Compound  Space group  System  Method  Remark  V/N [A^3/atom]
GaInNSb  P3m1, no. 156  -  DFT (r2SCAN)  -  20.8
BaMnO$_4$Pb  I4mm, no. 107  -  DFT-PBEsol  doubtful: it relaxed to a cell whose proportions differ from the given one's by over 8%  13.7
ordered Ni$_5$Se$_{0.5}$S$_{3.5}$  P1, no. 1  -  DFT-PBEsol  -  13.3
C$_3$Si  Pmma, no. 51  -  rSCAN  -  8.0
CFI$_3$  Pnma, no. 62  at a pressure of 4.5 GPa  HSE06+D3(BJ)  -  24.7
Al$_4$BP$_5$  R3m, no. 160  -  DFT-PBEsol  -  18.7
W3MoCu2Ga10  P4/mmm  -  PET-OMat-S (machine-learned potential)  -  15.0
CCoEr  P4$_2$/mmc, no. 131  uniaxial strain ∥ [100]: +1.6%  DFT-PBEsol  -  14.4